crystal  symmetry  system  functional  result
Fe6Co2PtNi  P4mm  Al_Fe (next to 8 Fe), Al doping level: 16.7%  DFT-HSE06  electronic DOS in a window of about ±0.4 eV centered on the Fermi energy 0.310 states/eV per atom; spin polarization near EF -34.82 %; total spin moment per cell 21.07 Bohr magnetons; maximum local spin moment 3.561 Bohr magnetons
Zr2PtSi2  C2/m  Ti_Zr, 1 in every 14 substituted  HISS  electronic DOS in a window of about ±0.4 eV centered on the Fermi energy 0.401 states/eV per atom
Ti2Zr2MoC5  R3m  -  AM05  electronic DOS in a window of about ±0.4 eV centered on the Fermi energy 0.275 states/eV per atom
BaMg8Al4  I4/mmm  Au substituting for Mg (10-fold site), 1 in 32  MS-PBEl  electronic DOS in a window of about ±0.4 eV centered on the Fermi energy 0.375 states/eV per atom